Calculated properties

r²SCAN ΔSCF on r²SCAN+rVV10 geometries predicts that a C atom (in CH2; bonded to 2 H, and to O and Si of the surface) of reacted CH2 (turned into CH3O (with OH from the slab, on Si)) on (0001)-oriented crystalline SiO2 (α-quartz) with 9.7 geminal surface hydroxyls per nm² (surface coverage 0.70 nm⁻²) (remark: its lab check passed, but had no case like this; other products may be lower) has a C 1s BE (vs. E_vac of the adsorbate-free surface, one-point calibration to experiment) of 291.67 eV.